We ran r2SCAN on monoclinic PtAuTeO6 (C2/c) and found that its magnetization M is 0.0 μB per atom.
We ran r2SCAN on monoclinic Mo2Cr4Ga3C3 (C2/c) and found that its magnetization M is 0.0 μB per atom.
We ran r2SCAN+U on monoclinic Na3Cu2SbO6 (C2/m) and found that its magnetization M is 0.0 μB per atom.
We ran r2SCAN+U on monoclinic CaCoF5 (C2/m) and found that its magnetization M is 0.0 μB per atom.
We ran r2SCAN on tetragonal CeAg2Si2 (I4/mmm) and found that its magnetization M is 0.0 μB per atom.
When Mn2Ti3V(PO4)6 (P1) is calculated with r2SCAN+U, the magnetization M is 0.0 μB per atom.
We ran r2SCAN+rVV10 on orthorhombic GdI3·9H2O (Pmmn) and found that its magnetization M is 0.2 μB per atom.
We ran r2SCAN+rVV10 on triclinic C10H14CuN2O6Se (P-1) and found that its magnetization M is 0.0 μB per atom.
When tetragonal CoPt4Zn (P4/mmm) is calculated with r2SCAN, the magnetization M is 0.5 μB per atom.
We ran r2SCAN on Ba4Zn2Al3 (C2/m) and found that its magnetization M is 0.0 μB per atom.
When trigonal NaYCoCl6 (P-31c) is calculated with r2SCAN+U+rVV10, the magnetization M is 0.0 μB per atom.
When PbCuF5 (P-1) is calculated with r2SCAN+U, the magnetization M is 0.0 μB per atom.
We ran r2SCAN on tetragonal Mn2Pu3N6 (I4/mmm) and found that its magnetization M is 0.1 μB per atom.
We ran r2SCAN on Na3Cr2SbS6 (C2/m) and found that its magnetization M is 0.5 μB per atom.
When monoclinic Ca2NbMoO6 (C2/m) is calculated with r2SCAN+U, the magnetization M is 0.0 μB per atom.
When tetragonal TaCoAu2 (P4mm) is calculated with r2SCAN, the magnetization M is 0.0 μB per atom.